Computed values

compound, space group, method, longitudinal speed of sound in a polycrystal [km/s], transverse speed of sound in a polycrystal [km/s], elastic Debye temperature [K]
Fe2Pd8Al, C2/m, DFT-PBEsol, 5.092, 2.445, 339.1